Computed values

## Ir7Rh2 (space group P-31m)
vdW-DF2 results
theoretical bandgap: 0.00 eV

## KHS (space group Cc)
HSE06 results
theoretical bandgap: 4.15 eV

## (10-10) Cu3Al surface (space group P63/mmc), 8.9-Å-thick slab
r²SCAN results
theoretical bandgap: 0.00 eV

## Mg3AuZn2 (space group P4/mmm), (110) surface, 4.7 Å film
HSE06 results
theoretical bandgap: 0.00 eV

## ZrPd6In (space group P4/mmm)
r²SCAN results
theoretical bandgap: 0.00 eV

## TiRh, film, in (001) orientation,, with a thickness of about 8 Å
HSE06 results
theoretical bandgap: 0.00 eV

## IrNiCuAl, film, in (110) orientation,, thickness ≈ 8 Å, Pt substituted for the outermost Al
HSE06 results
theoretical bandgap: 0.00 eV

## Mg2La3In4 (space group C2/m), (010) surface, 5.0 Å film
PBEsol results
theoretical bandgap: 0.00 eV